compound	system	theory	remark	initial-state In 1s binding energy relative to the average for indium in the defect-free film [eV]	initial-state contribution to the In 1s binding energy shift, referenced to the same atom with no defect present [eV]
amorphous InGaZnO4 (cooled at 3 K/ps)	In atom (bonded to 6 O; 3.91 Å from the defect) at an O vacancy holding one H (charge -1; as H on metal; the missing O was bonded to 2 In and 1 Ga; nearest metals Ga at 1.7 Å, In at 1.8 Å, In at 2.2 Å, Ga at 3.3 Å and Zn at 3.5 Å)	DFT-r2SCAN	not checked against measurements; a learned potential made the glass; it may ionize in a larger cell; metals trap two of the electrons, and in HSE06 such forms are almost never as stable as charge +1; without the cell's charged background, about 0.2 eV higher per unit of positive charge; with the core hole its sign may differ	0.10	-0.15